Simulation summary

- CaTi2Cu3 in P4/mmm, #123: r2SCAN (remark: doubtful) formation energy from the elements -0.03 eV per atom
- BaNaAuF6 in C2, #5: HSE06 (remark: without LO-TO splitting) top zone-centre optical mode 643 cm-1
- CrB-type niobium monoboride, shear strain of +4.5% between the [001] and [010] directions: PBEsol average DOS within approximately ±0.2 eV of the Fermi level 0.239 states/eV per atom, average v_F 5.945 10⁵ m/s, strain energy 14.32 meV per atom, shear component of the stress tensor 9.022 GPa
- Sr2Sc2Si2O in I4/mmm: PBEsol compression modulus 63 GPa
- AlInGa2As3Sb in Amm2, #38, under biaxial strain of +4.5% in the (001) plane, other dimensions fixed: PET-MAD-S 1.6 (machine-learned potential) lowest ω_opt(Γ) (< 0 if imaginary) 47.47 cm-1
- AuAlI4 in I-4, #82: PBEsol Hill-averaged shear modulus G_H 6.12 GPa, Hill Young's modulus E_H 15.03 GPa, elastic stiffness constant C11 13.89 GPa, elastic stiffness constant C12 3.67 GPa, elastic stiffness constant C13 8.36 GPa
- platinum monosulfide (PtS) in P42/m, #84: PBEsol computed band gap E_g 0.27 eV [expt.: PtS (P42/mmc): optical gap 0.8 eV (298 K)]
- strontium thioaluminate (SrAl2S4) in I422, #97, under biaxial strain of +1.6% in the (110) plane: PBEsol atomic volume 23.2 Å³/atom
- YCuS2 in P2/m: LDA computed band gap E_g 1.04 eV
- Mg2Zn2STe3 in Pmm2, #25: PBEsol formation energy from the elements -0.69 eV per atom
- Mg2Zn4Se5Te in P3m1, #156: evGW0@r2SCAN computed band gap E_g 2.18 eV
- Ta4Nb3 in P6/mmm, #191: AM05 average DOS within approximately ±0.2 eV of the Fermi level 0.977 states/eV per atom
- AgAuSn8 in C222, #21: LDA atomic volume 24.6 Å³/atom
- WMoGeSi3 in P4/mmm: PBEsol+DMFT max. long-lived d moment (PM state) 0.000 μB, maximum short-time (τ = 0) d-shell moment 1.681 μB, quasiparticle mass enhancement 1.033
- FeNi5 in P4/mmm, #123: EAM (force field) elastic stiffness constant C44 120.4 GPa, Poisson's ratio ν_H in the Hill approximation 0.303, polycrystalline P-wave velocity 5.520 km/s, speed of sound (shear waves, polycrystal) 2.937 km/s, Debye characteristic temperature from elastic data 439.0 K
- NaLi2AgI4 in I-42m, #121, uniaxial [110] strain of -4.5%, laterally clamped: r2SCAN mean distance to the closest neighbouring atom 2.784 Å, distance from sodium to the closest atom in its first coordination shell 2.986 Å, longest Na bond length in the first coordination shell 2.993 Å